vdW-DF2 gives Sc3PdAl3Si2 in P-62m a heat of formation of -0.67 eV per atom.

PBEsol gives As2LaTi in R-3m, #166 a heat of formation of -1.16 eV per atom.

r2SCAN predicts that Cd6S5Te in P3m1, #156 has a heat of formation of -0.76 eV per atom.

SevenNet-l3i5 (machine-learned potential) gives Hg2MgS4Zn in Cm, #8 a heat of formation of -0.60 eV per atom.

PBEsol predicts that NbSe10V3 in P1, #1 has a heat of formation of -0.47 eV per atom.

MACE-MPA-0+D3(BJ) (machine-learned potential) predicts that As4GaIn5Sb2 in C222, #21 has a heat of formation of -0.13 eV per atom.

MACE-MPA-0 (machine-learned potential) gives Rb3AgBr2 in I4/mmm a heat of formation of -1.19 eV per atom.

BLYP gives Al4NiPt2Ru in Cmmm, #65 (remark: doubtful: it includes the strain energy of another functional's geometry) a heat of formation of -0.80 eV per atom.

HSE06 predicts that Cl2HgMn in C2/m, #12 (remark: doubtful: it relaxed to a cell whose proportions differ from the given one's by over 8%) has a heat of formation of -1.19 eV per atom.

PBEsol gives AgBiIn2NiSb in C2, #5 a heat of formation of 0.04 eV per atom.

LDA predicts that GaHfTi2 in P4/mmm, #123 has a heat of formation of -0.33 eV per atom.

HSE06 predicts that ScAgAu in I4mm has a heat of formation of -0.62 eV per atom.

PBEsol gives Al3NPSb in P3m1, #156 a heat of formation of -0.27 eV per atom.

BLYP gives CoCu2La in R3m, #160 a heat of formation of -0.17 eV per atom.

r2SCAN gives VW3 in Immm, #71 a heat of formation of -0.09 eV per atom.

PBEsol gives Mg4OSe7 in R3, #146 a heat of formation of -0.93 eV per atom.

r2SCAN predicts that HfMoInN in P-3m1 has a heat of formation of -0.60 eV per atom.

r2SCAN predicts that Hf2Nb3Pt in R-3m, #166 has a heat of formation of -0.38 eV per atom.

optB88-vdW gives Cr2Ge2STe3 in R3m, #160 (remark: doubtful: it includes the strain energy of another functional's geometry) a heat of formation of -0.08 eV per atom.

optB88-vdW predicts that BeHg3STe3 in R3m, #160 has a heat of formation of -0.19 eV per atom.

rVV10 gives S3Se5Sn3Ti in P3m1, #156 a heat of formation of -0.55 eV per atom.

LDA gives C2Ru4SSe in P-6m2, #187 a heat of formation of 0.29 eV per atom.

r2SCAN predicts that Hg2STe4Zn3 in R3m, #160 has a heat of formation of -0.41 eV per atom.

r2SCAN predicts that Ga4PAs3 in P-4m2 has a heat of formation of -0.47 eV per atom.